Computed values

r2SCAN+rVV10 predicts that N2H4 on clean Pd(111) (coverage 0.95 per nm², intact) has a distortion energy of the surface on adsorption of 0.02 eV, a distortion energy of the adsorbate, E_dist,ads of 0.16 eV, a ΔE_int of the deformed adsorbate and slab of -1.59 eV, a non-local van der Waals contribution to the adsorption energy of -0.27 eV, a zero-point vibrational energy difference upon adsorption of 0.07 eV and a highest normal-mode wavenumber of the adsorbate in the harmonic approximation of 3508 cm^-1.

r2SCAN+rVV10 gives O2 on clean Ge(111)-(2×2) with adatoms and rest atoms (coverage 0.60 per nm², intact) (remark: at best metastable, as a reacted form is lower in r2SCAN+rVV10; a bond of the surface opens) a distortion energy of the surface on adsorption of 1.74 eV, a distortion energy of the adsorbate, E_dist,ads of 1.46 eV, a ΔE_int of the deformed adsorbate and slab of -4.00 eV, a non-local van der Waals contribution to the adsorption energy of -0.13 eV, a zero-point vibrational energy difference upon adsorption of 0.04 eV and a highest normal-mode wavenumber of the adsorbate in the harmonic approximation of 770 cm^-1.

r2SCAN+rVV10 predicts that an otherwise bare GaP(110) slab with adsorbed ethanethiol (coverage 0.80 per nm², intact) has a distortion energy of the surface on adsorption of 0.20 eV, a distortion energy of the adsorbate, E_dist,ads of 0.05 eV, a ΔE_int of the deformed adsorbate and slab of -1.39 eV and a non-local van der Waals contribution to the adsorption energy of -0.26 eV.

r2SCAN+rVV10 gives C2H4/chlorinated m-HfO2(-111) with 2.3 terminal + 6.9 bridging Cl nm⁻² (coverage 0.76 per nm², intact) a distortion energy of the surface on adsorption of 0.00 eV, a distortion energy of the adsorbate, E_dist,ads of 0.00 eV, a ΔE_int of the deformed adsorbate and slab of -0.26 eV, a non-local van der Waals contribution to the adsorption energy of -0.15 eV, a zero-point vibrational energy difference upon adsorption of 0.03 eV and a highest normal-mode wavenumber of the adsorbate in the harmonic approximation of 3217 cm^-1.

r2SCAN+rVV10 gives Ru(EtCp)2 adsorbed on fluorinated bixbyite In2O3(111), with 3.4 bridging F per nm² (coverage 0.56 per nm², intact) a distortion energy of the surface on adsorption of 0.11 eV, a distortion energy of the adsorbate, E_dist,ads of 0.08 eV, a ΔE_int of the deformed adsorbate and slab of -1.58 eV and a non-local van der Waals contribution to the adsorption energy of -0.71 eV.

r2SCAN+rVV10 gives pyridine adsorbed on GaN(10-10), with one F on each top Ga and one H on each top N (coverage 1.01 per nm², intact) a distortion energy of the surface on adsorption of 0.15 eV, a distortion energy of the adsorbate, E_dist,ads of 0.01 eV, a ΔE_int of the deformed adsorbate and slab of -0.92 eV and a non-local van der Waals contribution to the adsorption energy of -0.26 eV.

r2SCAN+rVV10 gives SiMe3Cl adsorbed on GaAs(110), with one OH on each top Ga and one H on each top As (coverage 0.74 per nm², intact) (remark: the surface is metastable, as it has a lower form; at best metastable, as a reacted form is lower in r2SCAN+rVV10) a distortion energy of the surface on adsorption of 0.09 eV, a distortion energy of the adsorbate, E_dist,ads of 0.04 eV, a ΔE_int of the deformed adsorbate and slab of -0.65 eV and a non-local van der Waals contribution to the adsorption energy of -0.29 eV.

r2SCAN+rVV10 gives the CF4 + bare wurtzite ZnO(10-10) system (coverage 0.75 per nm², intact) a distortion energy of the surface on adsorption of 0.00 eV, a distortion energy of the adsorbate, E_dist,ads of 0.01 eV, a ΔE_int of the deformed adsorbate and slab of -0.35 eV, a non-local van der Waals contribution to the adsorption energy of -0.18 eV, a zero-point vibrational energy difference upon adsorption of 0.01 eV and a highest normal-mode wavenumber of the adsorbate in the harmonic approximation of 1270 cm^-1.